Computed values

Sn6V6Y [P6/mmm, hexagonal]
functional: PBEsol
average volume per atom: 18 A^3/atom

As3GeSi2 [C2/m, monoclinic]
functional: rev-vdW-DF2
formation energy from the elements: -0.1 eV/atom